Q: What does DFT (PBEsol) give for AlMnSc [Imma]?
A: The formation enthalpy is -0.31 eV/atom.